First-principles data

When O15SrV10 (#64) is calculated with r²SCAN+U, the rms atomic displacement of strontium per Cartesian direction at 0 K is 0.060 angstrom, the rms atomic displacement of vanadium per Cartesian direction at 0 K is 0.037 angstrom and the rms atomic displacement of oxygen per Cartesian direction at 0 K is 0.052 angstrom.
When CS3Tl2 (#15) is calculated with r²SCAN+rVV10, the rms atomic displacement of thallium per Cartesian direction at 0 K is 0.048 angstrom, the rms atomic displacement of carbon per Cartesian direction at 0 K is 0.062 angstrom and the rms atomic displacement of sulfur per Cartesian direction at 0 K is 0.064 angstrom.
When PbRb2Te6Th2 (#12) is calculated with r²SCAN+rVV10, the rms atomic displacement of rubidium per Cartesian direction at 0 K is 0.056 angstrom, the rms atomic displacement of lead per Cartesian direction at 0 K is 0.043 angstrom, the rms atomic displacement of thorium per Cartesian direction at 0 K is 0.035 angstrom and the rms atomic displacement of tellurium per Cartesian direction at 0 K is 0.043 angstrom.
We ran DFT-r2SCAN on HfVGe (P4/nmm) and found that its rms atomic displacement of hafnium per Cartesian direction at 0 K is 0.029 angstrom, its rms atomic displacement of vanadium per Cartesian direction at 0 K is 0.039 angstrom and its rms atomic displacement of germanium per Cartesian direction at 0 K is 0.035 angstrom.